Computed values

Q: What does r²SCAN+rVV10 give for a Hf atom (in HfI3; bonded to 3 I, and to 4 Si and 3 Co of the surface) of reacted HfI4 (split into HfI3 (on Co and Si) and I (on Co and Si)) on Si-terminated bare CoSi2(111) surface (outermost trilayer Si-Co-Si) (adsorbate coverage of 0.91 per nm²) (remark: other products may be lower)?
A: The shortest bond length Hf-I is 2.74 Å, the longest bond length Hf-I is 2.89 Å, the shortest bond length Hf-Si (to the surface) is 2.69 Å, the longest bond length Hf-Si (to the surface) is 3.05 Å, the shortest bond length Hf-Co (to the surface) is 2.91 Å and the longest bond length Hf-Co (to the surface) is 3.10 Å.